DFT (r2SCAN) predicts that NaGaW$_{2}$O$_{8}$ (space group P$\bar{3}$m1, trigonal) has a median optical transition energy E$_{med}$ of 8.614 eV.
rev-vdW-DF2 gives Sn$_{2}$Te$_{3}$ (space group R$\bar{3}$m, rhombohedral) (+1.2% biaxial strain in the (0001) plane) a calculated E$_{g}$ of 0.00 eV.